{"formula": "hexagonal Ti3Cu3SiGe2", "sg": "P-62m", "xc": "PET-OMat-S (machine-learned potential)", "Hill-averaged shear modulus GH [GPa]": 67.24, "isotropic Young's modulus in the Voigt–Reuss–Hill (VRH) scheme [GPa]": 172.4, "elastic modulus C11 [GPa]": 205.0, "elastic modulus C12 [GPa]": 80.43, "elastic modulus C13 [GPa]": 108.5, "elastic modulus C33 [GPa]": 179.4}
{"formula": "trigonal HfZr3Pt2N2", "sg": "P3m1", "xc": "MACE-MPA-0 (machine-learned potential)", "Hill-averaged shear modulus GH [GPa]": 53.10, "isotropic Young's modulus in the Voigt–Reuss–Hill (VRH) scheme [GPa]": 143.3, "elastic modulus C11 [GPa]": 219.3, "elastic modulus C12 [GPa]": 112.8, "elastic modulus C13 [GPa]": 134.7, "elastic modulus C33 [GPa]": 223.1}
{"formula": "hexagonal LiSrAs", "sg": "P-6m2", "xc": "LDA", "Hill-averaged shear modulus GH [GPa]": 31.13, "isotropic Young's modulus in the Voigt–Reuss–Hill (VRH) scheme [GPa]": 75.93, "elastic modulus C11 [GPa]": 103.0, "elastic modulus C12 [GPa]": 26.70, "elastic modulus C13 [GPa]": 12.71}
{"formula": "SrPdZn4", "sg": "P-6m2", "xc": "PET-OMat-S (machine-learned potential)", "Hill-averaged shear modulus GH [GPa]": 28.48, "isotropic Young's modulus in the Voigt–Reuss–Hill (VRH) scheme [GPa]": 74.48, "elastic modulus C11 [GPa]": 95.46, "elastic modulus C12 [GPa]": 45.78, "elastic modulus C13 [GPa]": 44.80, "elastic modulus C33 [GPa]": 122.1}
{"formula": "Bi3Sb2Se", "sg": "P-3m1", "xc": "PET-MAD-S 1.6 (machine-learned potential)", "Hill-averaged shear modulus GH [GPa]": 25.25, "isotropic Young's modulus in the Voigt–Reuss–Hill (VRH) scheme [GPa]": 66.44, "elastic modulus C11 [GPa]": 94.18, "elastic modulus C12 [GPa]": 37.25, "elastic modulus C13 [GPa]": 49.90, "elastic modulus C33 [GPa]": 78.18}
{"formula": "monoclinic Ba2Ca2Ag4AsP3", "sg": "Cm", "xc": "PET-MAD-S 1.6 (machine-learned potential)", "Hill-averaged shear modulus GH [GPa]": 33.85, "isotropic Young's modulus in the Voigt–Reuss–Hill (VRH) scheme [GPa]": 84.85, "Γ-point frequency of the computational cell's topmost phonon branch [1/cm]": 268.8, "mixing energy relative to BaCaAg2As2 and BaCaAg2P2 in the P-3m1 structure [meV atom⁻¹]": 2.037, "ν_VRH": 0.253, "longitudinal sound velocity vl (polycrystalline) [km s⁻¹]": 4.292}
{"formula": "cubic MgTiRhTl", "sg": "F-43m", "xc": "PET-OMAD-S (machine-learned potential)", "Hill-averaged shear modulus GH [GPa]": 15.45, "isotropic Young's modulus in the Voigt–Reuss–Hill (VRH) scheme [GPa]": 44.49, "elastic modulus C11 [GPa]": 131.7, "elastic modulus C12 [GPa]": 120.6, "elastic modulus C44 [GPa]": 29.76, "ν_VRH": 0.440}
{"formula": "orthorhombic Rb3Na2I5", "sg": "Immm", "xc": "HISS", "Hill-averaged shear modulus GH [GPa]": 5.99, "isotropic Young's modulus in the Voigt–Reuss–Hill (VRH) scheme [GPa]": 15.51, "Γ-point frequency of the computational cell's topmost phonon branch [1/cm]": 166.8, "ν_VRH": 0.293, "longitudinal sound velocity vl (polycrystalline) [km s⁻¹]": 2.346, "transverse elastic wave velocity in the polycrystal [km s⁻¹]": 1.269}
{"formula": "orthorhombic ZrGeSiN4", "sg": "Imma", "xc": "PET-OMat-S (machine-learned potential)", "Hill-averaged shear modulus GH [GPa]": 131.0, "isotropic Young's modulus in the Voigt–Reuss–Hill (VRH) scheme [GPa]": 322.8, "ν_VRH": 0.232, "longitudinal sound velocity vl (polycrystalline) [km s⁻¹]": 8.363, "transverse elastic wave velocity in the polycrystal [km s⁻¹]": 4.939, "Debye temperature derived from elastic moduli [K]": 733.5}
{"formula": "trigonal SnCdS2", "sg": "P-3m1", "xc": "PET-MAD-S 1.6 (machine-learned potential)", "Hill-averaged shear modulus GH [GPa]": 25.19, "isotropic Young's modulus in the Voigt–Reuss–Hill (VRH) scheme [GPa]": 66.75, "elastic modulus C11 [GPa]": 91.46, "elastic modulus C12 [GPa]": 42.12, "elastic modulus C13 [GPa]": 44.55, "elastic modulus C33 [GPa]": 137.3}
{"formula": "SnPb3SSe3", "sg": "R3m", "xc": "PET-OMat-S (machine-learned potential)", "Hill-averaged shear modulus GH [GPa]": 23.30, "isotropic Young's modulus in the Voigt–Reuss–Hill (VRH) scheme [GPa]": 59.99, "elastic modulus C11 [GPa]": 77.19, "elastic modulus C12 [GPa]": 26.37, "elastic modulus C13 [GPa]": 37.95, "elastic modulus C33 [GPa]": 64.09}
{"formula": "monoclinic IrRh2Te3S6", "sg": "C2/m", "xc": "PET-OMAD-S (machine-learned potential)", "Hill-averaged shear modulus GH [GPa]": 23.10, "isotropic Young's modulus in the Voigt–Reuss–Hill (VRH) scheme [GPa]": 64.16, "Γ-point frequency of the computational cell's topmost phonon branch [1/cm]": 386.6, "ν_VRH": 0.389, "longitudinal sound velocity vl (polycrystalline) [km s⁻¹]": 4.428, "transverse elastic wave velocity in the polycrystal [km s⁻¹]": 1.889}